Simulation summary

wurtzite Al0.67Sc0.33N with O on 12.5% of the anion sites and compensating vacancies on 4.17% of the cation sites (stress-free, one quasi-random Al30Sc16N42O6 cell) was studied in r2SCAN+rVV10, where its effective coordination number around Al equals 4.0, its mean bond length around Al equals 1.898 Å, its effective coordination number around Sc equals 4.0, its mean bond length around Sc equals 2.067 Å, its effective coordination number around N equals 3.8 and its mean bond length around N equals 1.941 Å.
Within optB86b-vdW on r2SCAN geometries, interstitial Ge (Ge_i) in tetragonal MoSi2 (space group I4/mmm) (remark: not checked against measurements; may not be converged with the cell's size; a lower, disordered structure isn't counted; it pushes an atom of Si off its site) is found to have a Ge defect formation energy (reference: elemental bulk Ge) of 5.69 eV.
the gas-phase ion-pair formation e⁻ + SnF4(NMe3) → SnF4⁻ + NMe3⁺ + e⁻ was studied in ωB97M-V//ωB97X-D3(BJ) (remark: not checked against measurements), where its thermodynamic threshold (T = 0 K) equals 6.73 eV.
(Mg, Ta)-codoped w-AlN with Mg on 16.7% and Ta on 8.33% of cation sites ((0001) film, +3% biaxial strain, one Al36Mg8Ta4N48 SQS, single-domain) was studied in r2SCAN (remark: not checked against measurements), where its elastic constant C11 equals 296 GPa, its elastic constant C12 equals 98 GPa, its elastic constant C13 equals 108 GPa, its elastic constant C33 equals 197 GPa and its elastic constant C44 equals 117 GPa.
the reaction CH3OH* → CH2OH* + H* on N-terminated ε-TaN(10-11) was studied in harmonic transition-state theory on optB88-vdW//rev-vdW-DF2 (remark: the same calculation in rev-vdW-DF2 missed its lab check on barriers), where its log10 of the forward rate constant in s⁻¹ at 200 °C equals 3.9, its log10 of the forward rate constant in s⁻¹ at 300 °C equals 5.3, its log10 of the forward rate constant in s⁻¹ at 400 °C equals 6.3, its common logarithm of the rate constant of the back reaction in s⁻¹ per site, at 300 °C and unit coverages equals 0.1 and its base-10 logarithm of the reactive sticking coefficient at 300 °C equals 0.0.
The reaction O-H* + Ru(tmm)(CO)3 → O-Ru(CO)3(tmm·H)* (Ru(tmm)(CO)3 = tricarbonyl(trimethylenemethane)ruthenium) at a full inhibitor layer of aniline (bound by aniline → C6H6N* + H*; 1.4 per nm²) on amorphous SiO2 after drying, with exposed, strained Si and a free OH coverage of 1.4 per nm² (A = 1.45 nm² per cell) was studied in optB88-vdW//r2SCAN+rVV10 (remark: not checked against measurements; one patch of a glass that a learned potential made; the slab has a lower form), where its final-state energy with products adsorbed, relative to reactants at infinite separation equals -0.78 eV.
Within TASK on r2SCAN geometries, InAs (F-43m) with Ge on 1.56% of the In sites (2.8×10²⁰ cm⁻³) (periodic array of neutral dopants, at the undoped r2SCAN+rVV10 lattice, no spin-orbit coupling) (remark: the same calculation in HSE06 missed its lab check) is found to have a calculated ΔEg on doping (host-like band edges) of -0.106 eV.
Within r2SCAN, an O atom (neighbours Ga at 2.00 Å (which has 5 O), In at 2.11 Å (4 O), Zn at 2.14 Å (4 O), In at 2.26 Å (5 O); 2.76 Å from the defect) at an O vacancy (charge +2; the missing O was bonded to 2 In, 1 Ga and 1 Zn; nearest metals Ga at 2.0 Å, Zn at 2.0 Å, In at 2.2 Å, In at 2.7 Å and In at 2.8 Å) in low-density a-InGaZnO4 model with ρ = 5.53 g·cm⁻³ (remark: such values missed their lab check; a learned potential made the glass) is found to have a C_Q(¹⁷O) of 2.60 MHz and an electric field gradient asymmetry parameter of 0.29.
Within ωB97M-V//ωB97X-D3(BJ), gaseous InCl2(dmae) (name: dichloro(2-dimethylaminoethoxo)indium) is found to have an energy change on relaxation and rearrangement of the cation after vertical ionization of -0.85 eV.
Within r2SCAN, a Ga atom (neighbours O at 1.80, 1.83 and 1.86 Å; H at 1.70 Å; nearest metal Ga at 3.18 Å; 1.7 Å from the defect) at an O vacancy holding two H (charge +2; as one H on metal and a hydroxyl; the missing O was bonded to 1 In and 2 Ga; nearest metals Ga at 1.8 Å, Ga at 1.9 Å, In at 2.4 Å, Ga at 3.4 Å and In at 3.8 Å) in amorphous In-Ga oxide (In:Ga = 1:1) (remark: such values missed their lab check; a learned potential made the glass; the sign means little, as η is near 1) is found to have a ⁷¹Ga quadrupolar coupling constant C_Q of 24.4 MHz and an electric field gradient asymmetry parameter of 0.89.
Within ωB97M-V//ωB97X-D3(BJ), the gas-phase dissociation GeMe3(tBu)⁺ → GeMe3 + tBu⁺ (remark: not checked against measurements) is found to have an energy change on dissociation at 0 K of 1.72 eV.
Within r2SCAN+rVV10, trimethyl(pyrrolidino)silane adsorbed on bare W(110) (molecularly adsorbed at 0.88 per nm²) is found to have a net charge of the adsorbed species by Bader partitioning of -0.09 e and a work function change upon adsorption of -1.59 eV.